{"formula": "gaseous AlO2", "case": "name: aluminium dioxide", "xc": "binary-encounter-Bethe (BEB) theory on Hartree-Fock orbitals with an ωB97M-V threshold", "remark": "not checked against measurements", "total electron-impact ionization cross section at 12 eV [Å²]": 0.144, "total electron-impact ionization cross section at 15 eV [Å²]": 0.739, "total electron-impact ionization cross section at 20 eV [Å²]": 1.86, "total electron-impact ionization cross section at 30 eV [Å²]": 3.52, "total electron-impact ionization cross section at 50 eV [Å²]": 5.00, "total electron-impact ionization cross section at 70 eV [Å²]": 5.45}
{"formula": "gaseous RhCl3", "case": "name: rhodium trichloride", "xc": "binary-encounter-Bethe (BEB) theory on Hartree-Fock orbitals with an ωB97M-V threshold", "remark": "not checked against measurements; Hartree-Fock's electronic state may differ from DFT's; a ground state's spin is unsure", "total electron-impact ionization cross section at 12 eV [Å²]": 0.390, "total electron-impact ionization cross section at 15 eV [Å²]": 1.80, "total electron-impact ionization cross section at 20 eV [Å²]": 5.03, "total electron-impact ionization cross section at 30 eV [Å²]": 9.36, "total electron-impact ionization cross section at 50 eV [Å²]": 13.0, "total electron-impact ionization cross section at 70 eV [Å²]": 13.7}
{"formula": "gaseous ZrHF3", "case": "name: trifluorohydridozirconium", "xc": "binary-encounter-Bethe (BEB) theory on Hartree-Fock orbitals with an ωB97M-V threshold", "remark": "not checked against measurements; Hartree-Fock's electronic state may differ from DFT's", "total electron-impact ionization cross section at 12 eV [Å²]": 0.0191, "total electron-impact ionization cross section at 15 eV [Å²]": 0.368, "total electron-impact ionization cross section at 20 eV [Å²]": 1.17, "total electron-impact ionization cross section at 30 eV [Å²]": 3.21, "total electron-impact ionization cross section at 50 eV [Å²]": 5.25, "total electron-impact ionization cross section at 70 eV [Å²]": 6.15}
{"formula": "gaseous MoO2Cl2(AsH3)", "case": "name: (arsine)dichlorodioxomolybdenum", "xc": "binary-encounter-Bethe (BEB) theory on Hartree-Fock orbitals with an ωB97M-V threshold", "remark": "not checked against measurements; Hartree-Fock's electronic state may differ from DFT's", "total electron-impact ionization cross section at 12 eV [Å²]": 0.240, "total electron-impact ionization cross section at 15 eV [Å²]": 1.31, "total electron-impact ionization cross section at 20 eV [Å²]": 4.99, "total electron-impact ionization cross section at 30 eV [Å²]": 10.3, "total electron-impact ionization cross section at 50 eV [Å²]": 14.9, "total electron-impact ionization cross section at 70 eV [Å²]": 16.1}
{"formula": "gaseous BH3(SMe2)", "case": "name: (dimethyl sulfide)trihydridoboron", "xc": "binary-encounter-Bethe (BEB) theory on Hartree-Fock orbitals with an ωB97M-V threshold", "remark": "not checked against measurements", "total electron-impact ionization cross section at 12 eV [Å²]": 0.393, "total electron-impact ionization cross section at 15 eV [Å²]": 1.70, "total electron-impact ionization cross section at 20 eV [Å²]": 4.41, "total electron-impact ionization cross section at 30 eV [Å²]": 8.52, "total electron-impact ionization cross section at 50 eV [Å²]": 11.7, "total electron-impact ionization cross section at 70 eV [Å²]": 12.2}
{"formula": "gaseous NiCl2(OMe2)", "case": "name: dichloro(dimethyl ether)nickel", "xc": "binary-encounter-Bethe (BEB) theory on Hartree-Fock orbitals with an ωB97M-V threshold", "remark": "not checked against measurements; Hartree-Fock's electronic state may differ from DFT's", "total electron-impact ionization cross section at 12 eV [Å²]": 0.192, "total electron-impact ionization cross section at 15 eV [Å²]": 1.83, "total electron-impact ionization cross section at 20 eV [Å²]": 5.00, "total electron-impact ionization cross section at 30 eV [Å²]": 9.84, "total electron-impact ionization cross section at 50 eV [Å²]": 14.2, "total electron-impact ionization cross section at 70 eV [Å²]": 15.3}
{"formula": "gaseous ZnMe(OSiH3)", "case": "name: methyl(siloxo)zinc", "xc": "binary-encounter-Bethe (BEB) theory on Hartree-Fock orbitals with an ωB97M-V threshold", "remark": "not checked against measurements", "total electron-impact ionization cross section at 12 eV [Å²]": 0.257, "total electron-impact ionization cross section at 15 eV [Å²]": 1.26, "total electron-impact ionization cross section at 20 eV [Å²]": 3.68, "total electron-impact ionization cross section at 30 eV [Å²]": 7.14, "total electron-impact ionization cross section at 50 eV [Å²]": 10.1, "total electron-impact ionization cross section at 70 eV [Å²]": 10.8}
{"formula": "gaseous WEtF5", "case": "name: ethylpentafluorotungsten", "xc": "binary-encounter-Bethe (BEB) theory on Hartree-Fock orbitals with an ωB97M-V threshold", "remark": "not checked against measurements; Hartree-Fock's electronic state may differ from DFT's", "total electron-impact ionization cross section at 12 eV [Å²]": 0.0713, "total electron-impact ionization cross section at 15 eV [Å²]": 0.357, "total electron-impact ionization cross section at 20 eV [Å²]": 1.71, "total electron-impact ionization cross section at 30 eV [Å²]": 5.74, "total electron-impact ionization cross section at 50 eV [Å²]": 10.1, "total electron-impact ionization cross section at 70 eV [Å²]": 11.9}
{"formula": "gaseous AlCl3(CO)", "case": "name: carbonyltrichloroaluminium", "xc": "binary-encounter-Bethe (BEB) theory on Hartree-Fock orbitals with an ωB97M-V threshold", "remark": "not checked against measurements", "total electron-impact ionization cross section at 12 eV [Å²]": 0.0610, "total electron-impact ionization cross section at 15 eV [Å²]": 1.31, "total electron-impact ionization cross section at 20 eV [Å²]": 4.52, "total electron-impact ionization cross section at 30 eV [Å²]": 9.10, "total electron-impact ionization cross section at 50 eV [Å²]": 12.9, "total electron-impact ionization cross section at 70 eV [Å²]": 13.7}
{"formula": "gaseous AlCl2(hfac)", "case": "name: dichloro(hexafluoroacetylacetonato)aluminium", "xc": "binary-encounter-Bethe (BEB) theory on Hartree-Fock orbitals with an ωB97M-V threshold", "remark": "not checked against measurements", "total electron-impact ionization cross section at 12 eV [Å²]": 0.100, "total electron-impact ionization cross section at 15 eV [Å²]": 1.32, "total electron-impact ionization cross section at 20 eV [Å²]": 4.42, "total electron-impact ionization cross section at 30 eV [Å²]": 11.0, "total electron-impact ionization cross section at 50 eV [Å²]": 18.3, "total electron-impact ionization cross section at 70 eV [Å²]": 21.0}
{"formula": "gaseous BH2(OMe)", "case": "name: methoxyborane", "xc": "binary-encounter-Bethe (BEB) theory on Hartree-Fock orbitals with an ωB97M-V threshold", "remark": "not checked against measurements", "total electron-impact ionization cross section at 12 eV [Å²]": 0.0623, "total electron-impact ionization cross section at 15 eV [Å²]": 0.506, "total electron-impact ionization cross section at 20 eV [Å²]": 1.75, "total electron-impact ionization cross section at 30 eV [Å²]": 4.00, "total electron-impact ionization cross section at 50 eV [Å²]": 6.00, "total electron-impact ionization cross section at 70 eV [Å²]": 6.55}
{"formula": "gaseous Cd(OH)2", "case": "name: dihydroxocadmium", "xc": "binary-encounter-Bethe (BEB) theory on Hartree-Fock orbitals with an ωB97M-V threshold", "remark": "not checked against measurements", "total electron-impact ionization cross section at 12 eV [Å²]": 0.182, "total electron-impact ionization cross section at 15 eV [Å²]": 0.900, "total electron-impact ionization cross section at 20 eV [Å²]": 2.25, "total electron-impact ionization cross section at 30 eV [Å²]": 4.59, "total electron-impact ionization cross section at 50 eV [Å²]": 6.94, "total electron-impact ionization cross section at 70 eV [Å²]": 7.77}
{"formula": "gaseous c-C4F6", "case": "name: hexafluorocyclobutene", "xc": "binary-encounter-Bethe (BEB) theory on Hartree-Fock orbitals with an ωB97M-V threshold", "remark": "not checked against measurements", "total electron-impact ionization cross section at 12 eV [Å²]": 0.0358, "total electron-impact ionization cross section at 15 eV [Å²]": 0.285, "total electron-impact ionization cross section at 20 eV [Å²]": 0.997, "total electron-impact ionization cross section at 30 eV [Å²]": 3.94, "total electron-impact ionization cross section at 50 eV [Å²]": 7.86, "total electron-impact ionization cross section at 70 eV [Å²]": 9.68}
{"formula": "gaseous OAc", "case": "name: the neutral radical of the acetato ligand", "xc": "binary-encounter-Bethe (BEB) theory on Hartree-Fock orbitals with an ωB97M-V threshold", "remark": "not checked against measurements", "total electron-impact ionization cross section at 12 eV [Å²]": 0.0281, "total electron-impact ionization cross section at 15 eV [Å²]": 0.301, "total electron-impact ionization cross section at 20 eV [Å²]": 1.24, "total electron-impact ionization cross section at 30 eV [Å²]": 3.35, "total electron-impact ionization cross section at 50 eV [Å²]": 5.54, "total electron-impact ionization cross section at 70 eV [Å²]": 6.31}
{"formula": "gaseous MoF5(NHMe)", "case": "name: pentafluoro(methylamido)molybdenum", "xc": "binary-encounter-Bethe (BEB) theory on Hartree-Fock orbitals with an ωB97M-V threshold", "remark": "not checked against measurements; Hartree-Fock's electronic state may differ from DFT's", "total electron-impact ionization cross section at 12 eV [Å²]": 0.0924, "total electron-impact ionization cross section at 15 eV [Å²]": 0.342, "total electron-impact ionization cross section at 20 eV [Å²]": 1.42, "total electron-impact ionization cross section at 30 eV [Å²]": 5.19, "total electron-impact ionization cross section at 50 eV [Å²]": 9.44, "total electron-impact ionization cross section at 70 eV [Å²]": 11.3}
{"formula": "gaseous ReO3Me", "case": "name: methyltrioxorhenium", "xc": "binary-encounter-Bethe (BEB) theory on Hartree-Fock orbitals with an ωB97M-V threshold", "remark": "not checked against measurements; Hartree-Fock's electronic state may differ from DFT's", "total electron-impact ionization cross section at 12 eV [Å²]": 0.00366, "total electron-impact ionization cross section at 15 eV [Å²]": 0.346, "total electron-impact ionization cross section at 20 eV [Å²]": 2.03, "total electron-impact ionization cross section at 30 eV [Å²]": 5.31, "total electron-impact ionization cross section at 50 eV [Å²]": 8.52, "total electron-impact ionization cross section at 70 eV [Å²]": 9.63}
{"formula": "gaseous RuO2(OH)2", "case": "name: dihydroxodioxoruthenium", "xc": "binary-encounter-Bethe (BEB) theory on Hartree-Fock orbitals with an ωB97M-V threshold", "remark": "not checked against measurements; its ionization threshold is unsure; Hartree-Fock's electronic state may differ from DFT's", "total electron-impact ionization cross section at 12 eV [Å²]": 0.0867, "total electron-impact ionization cross section at 15 eV [Å²]": 0.409, "total electron-impact ionization cross section at 20 eV [Å²]": 1.88, "total electron-impact ionization cross section at 30 eV [Å²]": 4.91, "total electron-impact ionization cross section at 50 eV [Å²]": 8.00, "total electron-impact ionization cross section at 70 eV [Å²]": 9.17}
{"formula": "gaseous c-C5HF7", "case": "name: 1,3,3,4,4,5,5-heptafluorocyclopentene", "xc": "binary-encounter-Bethe (BEB) theory on Hartree-Fock orbitals with an ωB97M-V threshold", "remark": "not checked against measurements", "total electron-impact ionization cross section at 12 eV [Å²]": 0.0283, "total electron-impact ionization cross section at 15 eV [Å²]": 0.292, "total electron-impact ionization cross section at 20 eV [Å²]": 1.17, "total electron-impact ionization cross section at 30 eV [Å²]": 4.84, "total electron-impact ionization cross section at 50 eV [Å²]": 9.69, "total electron-impact ionization cross section at 70 eV [Å²]": 11.9}
{"formula": "gaseous ZnMe(NCO)", "case": "name: (isocyanato)(methyl)zinc", "xc": "binary-encounter-Bethe (BEB) theory on Hartree-Fock orbitals with an ωB97M-V threshold", "remark": "not checked against measurements", "total electron-impact ionization cross section at 12 eV [Å²]": 0.310, "total electron-impact ionization cross section at 15 eV [Å²]": 1.12, "total electron-impact ionization cross section at 20 eV [Å²]": 2.98, "total electron-impact ionization cross section at 30 eV [Å²]": 5.99, "total electron-impact ionization cross section at 50 eV [Å²]": 8.80, "total electron-impact ionization cross section at 70 eV [Å²]": 9.68}
{"formula": "gaseous TiF4(SMe2)", "case": "name: (dimethyl sulfide)tetrafluorotitanium", "xc": "binary-encounter-Bethe (BEB) theory on Hartree-Fock orbitals with an ωB97M-V threshold", "remark": "not checked against measurements; Hartree-Fock's electronic state may differ from DFT's", "total electron-impact ionization cross section at 12 eV [Å²]": 0.287, "total electron-impact ionization cross section at 15 eV [Å²]": 0.857, "total electron-impact ionization cross section at 20 eV [Å²]": 2.91, "total electron-impact ionization cross section at 30 eV [Å²]": 7.61, "total electron-impact ionization cross section at 50 eV [Å²]": 12.3, "total electron-impact ionization cross section at 70 eV [Å²]": 14.0}
{"formula": "gaseous TiF4(OMe2)", "case": "name: (dimethyl ether)tetrafluorotitanium", "xc": "binary-encounter-Bethe (BEB) theory on Hartree-Fock orbitals with an ωB97M-V threshold", "remark": "not checked against measurements; Hartree-Fock's electronic state may differ from DFT's", "total electron-impact ionization cross section at 12 eV [Å²]": 0.0357, "total electron-impact ionization cross section at 15 eV [Å²]": 0.252, "total electron-impact ionization cross section at 20 eV [Å²]": 1.68, "total electron-impact ionization cross section at 30 eV [Å²]": 5.80, "total electron-impact ionization cross section at 50 eV [Å²]": 10.2, "total electron-impact ionization cross section at 70 eV [Å²]": 12.0}
{"formula": "gaseous GaCl2(OH)", "case": "name: dichloro(hydroxo)gallium", "xc": "binary-encounter-Bethe (BEB) theory on Hartree-Fock orbitals with an ωB97M-V threshold", "remark": "not checked against measurements", "total electron-impact ionization cross section at 12 eV [Å²]": 0.00290, "total electron-impact ionization cross section at 15 eV [Å²]": 0.810, "total electron-impact ionization cross section at 20 eV [Å²]": 3.10, "total electron-impact ionization cross section at 30 eV [Å²]": 6.31, "total electron-impact ionization cross section at 50 eV [Å²]": 9.13, "total electron-impact ionization cross section at 70 eV [Å²]": 9.88}
{"formula": "gaseous ReOF4", "case": "name: tetrafluorooxorhenium", "xc": "binary-encounter-Bethe (BEB) theory on Hartree-Fock orbitals with an ωB97M-V threshold", "remark": "not checked against measurements; Hartree-Fock's electronic state may differ from DFT's", "total electron-impact ionization cross section at 12 eV [Å²]": 0.0256, "total electron-impact ionization cross section at 15 eV [Å²]": 0.112, "total electron-impact ionization cross section at 20 eV [Å²]": 0.570, "total electron-impact ionization cross section at 30 eV [Å²]": 3.02, "total electron-impact ionization cross section at 50 eV [Å²]": 5.95, "total electron-impact ionization cross section at 70 eV [Å²]": 7.30}
{"formula": "gaseous Ge(iPr)Cl3", "case": "name: trichloro(isopropyl)germane", "xc": "binary-encounter-Bethe (BEB) theory on Hartree-Fock orbitals with an ωB97M-V threshold", "remark": "not checked against measurements", "total electron-impact ionization cross section at 12 eV [Å²]": 0.166, "total electron-impact ionization cross section at 15 eV [Å²]": 1.69, "total electron-impact ionization cross section at 20 eV [Å²]": 6.25, "total electron-impact ionization cross section at 30 eV [Å²]": 12.8, "total electron-impact ionization cross section at 50 eV [Å²]": 18.2, "total electron-impact ionization cross section at 70 eV [Å²]": 19.3}